DFT results

Ga₂In₄P₃Sb₃ (space group Pmm2) by PET-MAD-S 1.6 (machine-learned potential) -> min. optical phonon freq. at Γ (imag. as negative) 33.20 1/cm, isotropic average of the lattice thermal conductivity tensor at 300 K 9.417 W/(m·K), average κL at 300 K (isotopically pure) 9.485 W/(m·K)
Al₃Ti₂Zn (space group R3̄m) by HSE06 -> min. optical phonon freq. at Γ (imag. as negative) 98.11 1/cm
F₆NiRh (space group R3̄) by r2SCAN -> min. optical phonon freq. at Γ (imag. as negative) 149.3 1/cm
YAu (space group Cmcm) by HSEsol -> min. optical phonon freq. at Γ (imag. as negative) 73.89 1/cm
TlSe-type InKS₂ by PET-OMAD-S (machine-learned potential) -> min. optical phonon freq. at Γ (imag. as negative) 71.67 1/cm
I₂NbSe₂ (space group C2/m) by HSE06+D3 -> min. optical phonon freq. at Γ (imag. as negative) 48.61 1/cm
MgCd3SSe3 (space group R3m), -1% biaxial strain in the (0001) plane by PBEsol -> min. optical phonon freq. at Γ (imag. as negative) 27.78 1/cm
Ti (space group P6/mmm), +1.5% uniaxial strain along [0001], other dimensions held by HSE06 -> min. optical phonon freq. at Γ (imag. as negative) 124.0 1/cm
Se₃Sr₂ (space group I4₁md), at 2 GPa by r2SCAN -> min. optical phonon freq. at Γ (imag. as negative) 23.25 1/cm
GeSiTa (space group P3₂12) by HSE06 -> min. optical phonon freq. at Γ (imag. as negative) 94.72 1/cm
HfSb₂ (space group P4/nmm), +4.5% shear strain between [110] and [001] by r2SCAN -> min. optical phonon freq. at Γ (imag. as negative) 58.13 1/cm
AlO₆RuSr₂ (space group Fm3̄m), +1% biaxial strain in the (001) plane by PBEsol (remark: not the ground state) -> min. optical phonon freq. at Γ (imag. as negative) -42.58 1/cm